DFT results

Task: estimate the r²SCAN+rVV10 result for CrAs in P63/mmc.
Answer: density 6.38 g/cm³, cohesive energy 3.81 eV/atom and states at Fermi level 0.316 per eV per atom
When CrAs (B31 (MnP type), Pnma) is measured, the density is 6.81 g/cm³.

Task: estimate the r2SCAN result for trigonal FeCo<sub>4</sub>Ga in P3m1.
Answer: density 8.73 g/cm³, energy above competing phases 33 meV/atom, cohesive energy 4.54 eV/atom and states at Fermi level 0.69 per eV per atom

Q: What does r²SCAN+rVV10 give for monoclinic MgSnF<sub>4</sub> in C2?
A: The density is 4.42 g/cm³, the energy above competing phases is 45 meV/atom and the cohesive energy is 4.59 eV/atom.

Task: estimate the r²SCAN+rVV10 result for rhombohedral Pb<sub>4</sub>GeTeS<sub>4</sub> in R-3m.
Answer: density 7.32 g/cm³, energy above competing phases 82 meV/atom and cohesive energy 3.62 eV/atom

Task: estimate the r2SCAN result for triclinic La<sub>6</sub>SnO<sub>12</sub> in P-1.
Answer: density 6.13 g/cm³ and cohesive energy 6.37 eV/atom

Q: What does rev-vdW-DF2 give for rhombohedral Sr<sub>2</sub>IrZn in R3m?
A: The density is 5.66 g/cm³, the energy above competing phases is -3 meV/atom and the states at Fermi level is 0.86 per eV per atom.

Task: estimate the r²SCAN+rVV10 result for rhombohedral scandium bromide (ScBr<sub>3</sub>) in R-3.
Answer: density 3.94 g/cm³, energy above competing phases -343 meV/atom and cohesive energy 4.10 eV/atom
In the lab, it shows a density of 3.914 g/cm³ and a cohesive energy of 3.68 eV per atom (heats of formation).

Task: estimate the MS2 result for LaPd2In2 in P21/m.
Answer: density 8.57 g/cm³ and states at Fermi level 0.52 per eV per atom

Task: estimate the r2SCAN result for CaZr27Ti26C54 in P-1.
Answer: density 5.77 g/cm³, energy above competing phases 96 meV/atom, cohesive energy 7.26 eV/atom and states at Fermi level 0.14 per eV per atom

Task: estimate the r2SCAN result for tetragonal hafnium silicate (HfSiO<sub>4</sub>) in I4<sub>1</sub>/amd.
Answer: density 6.97 g/cm³, energy above competing phases -41 meV/atom and cohesive energy 7.19 eV/atom
When HfSiO4 (I41/amd) is measured, the density is 6.976 g/cm³ (hafnon, zircon type, from X-ray cell).

Task: estimate the r2SCAN result for trigonal Fe<sub>2</sub>Si<sub>3</sub> in P-3m1.
Answer: density 5.59 g/cm³, energy above competing phases 107 meV/atom, cohesive energy 4.84 eV/atom and states at Fermi level 0.62 per eV per atom

Task: estimate the r2SCAN result for In12RhV3O28 in P1.
Answer: density 6.53 g/cm³, energy above competing phases 85 meV/atom and cohesive energy 4.76 eV/atom

Task: estimate the r2SCAN result for orthorhombic RbAgCO<sub>3</sub> in Ibca.
Answer: density 4.47 g/cm³, energy above competing phases -40 meV/atom and cohesive energy 4.68 eV/atom

Q: What does r²SCANh give for In7Ga24ZrN32 in P-43m?
A: The density is 6.35 g/cm³ and the energy above competing phases is 88 meV/atom.

Task: estimate the r2SCAN result for Ni7Cu3 in R-3m.
Answer: density 9.27 g/cm³, energy above competing phases 12 meV/atom, cohesive energy 4.41 eV/atom and states at Fermi level 0.92 per eV per atom

Q: What does r2SCAN give for cubic Co<sub>2</sub>PdS<sub>4</sub> in Fd-3m?
A: The density is 5.40 g/cm³, the energy above competing phases is 31 meV/atom, the cohesive energy is 4.10 eV/atom and the states at Fermi level is 0.53 per eV per atom.

Q: What does r2SCAN give for orthorhombic Pd<sub>13</sub>Zn<sub>3</sub> in Amm2?
A: The density is 11.18 g/cm³, the energy above competing phases is 15 meV/atom, the cohesive energy is 3.86 eV/atom and the states at Fermi level is 0.94 per eV per atom.

Task: estimate the r2SCAN result for monoclinic Cu<sub>2</sub>HgSiSe<sub>2</sub>S<sub>2</sub> in C2.
Answer: density 5.78 g/cm³, energy above competing phases 21 meV/atom and cohesive energy 3.40 eV/atom

Q: What does r2SCAN give for monoclinic Y<sub>5</sub>S<sub>6</sub> in C2/m?
A: The density is 4.21 g/cm³, the energy above competing phases is -10 meV/atom, the cohesive energy is 5.85 eV/atom and the states at Fermi level is 0.37 per eV per atom.

Q: What does r²SCAN+rVV10 give for YMg3Ni in Cmcm?
A: The density is 3.37 g/cm³, the energy above competing phases is 1 meV/atom, the cohesive energy is 3.11 eV/atom and the states at Fermi level is 0.44 per eV per atom.

Task: estimate the r²SCAN+rVV10 result for triclinic tin(II) thiocyanate (Sn(SCN)<sub>2</sub>) in P-1.
Answer: density 2.86 g/cm³, energy above competing phases 360 meV/atom and cohesive energy 4.82 eV/atom

Task: estimate the r2SCAN result for Ba5Al5Sn in P-6m2.
Answer: density 4.36 g/cm³, energy above competing phases -14 meV/atom, cohesive energy 3.29 eV/atom and states at Fermi level 0.34 per eV per atom

Q: What does r2SCAN give for rhombohedral Ti<sub>4</sub>C<sub>2</sub>ON in R-3m?
A: The density is 5.15 g/cm³, the energy above competing phases is 22 meV/atom, the cohesive energy is 6.92 eV/atom and the states at Fermi level is 0.42 per eV per atom.

Q: What does r2SCAN give for orthorhombic LaNi<sub>12</sub>B<sub>6</sub> in Cmc2<sub>1</sub>?
A: The density is 7.81 g/cm³, the energy above competing phases is -73 meV/atom, the cohesive energy is 5.51 eV/atom and the states at Fermi level is 0.43 per eV per atom.

Task: estimate the r²SCAN+rVV10 result for rhombohedral Pd<sub>3</sub>Se<sub>2</sub> in R32.
Answer: density 8.52 g/cm³, energy above competing phases 26 meV/atom, cohesive energy 4.05 eV/atom and states at Fermi level 0.37 per eV per atom

Q: What does r2SCAN give for monoclinic rubidium rhodizonate (RbC<sub>3</sub>O<sub>3</sub>) in C2/m?
A: The density is 2.87 g/cm³, the energy above competing phases is 264 meV/atom and the cohesive energy is 5.58 eV/atom.

Task: estimate the r²SCANh result for trigonal Y<sub>8</sub>Sc<sub>18</sub>AlN<sub>27</sub> in P3m1.
Answer: density 4.84 g/cm³ and energy above competing phases 85 meV/atom

Q: What does r2SCAN give for La2HgO2S2 in P42/nmc?
A: The density is 6.57 g/cm³, the energy above competing phases is 22 meV/atom and the cohesive energy is 5.36 eV/atom.

Task: estimate the PBEsol result for rhombohedral YNiAl<sub>4</sub>Ge<sub>2</sub> in R-3m.
Answer: density 4.57 g/cm³, energy above competing phases -26 meV/atom and states at Fermi level 0.19 per eV per atom

Task: estimate the r²SCAN+rVV10 result for trigonal Ba<sub>7</sub>AgGa<sub>5</sub>Se<sub>15</sub> in P31c.
Answer: density 5.32 g/cm³, energy above competing phases 0 meV/atom and cohesive energy 4.24 eV/atom

Q: What does HSEsol give for Cu8In7CrSe8S8 in C2?
A: The density is 5.33 g/cm³ and the energy above competing phases is 47 meV/atom.

Q: What does r2SCAN give for monoclinic sodium hafnate (Na<sub>2</sub>HfO<sub>3</sub>) in C2/m?
A: The density is 6.17 g/cm³ and the cohesive energy is 5.69 eV/atom.